Cd2ZnS2Te (space group I-4m2, tetragonal); GGA-PBEsol; cell volume per atom: 25.5 Å^3/atom
Si4C3Ge (space group P-43m, cubic), -0.5% biaxial strain in the (001) plane; GGA-PBEsol; cell volume per atom: 12.5 Å^3/atom
SrCu2In5 (space group C2/m); GGA-PBEsol; cell volume per atom: 22.4 Å^3/atom
Ru2Rh2Co (space group Immm, orthorhombic); PET-OMat-S (machine-learned potential); cell volume per atom: 13.3 Å^3/atom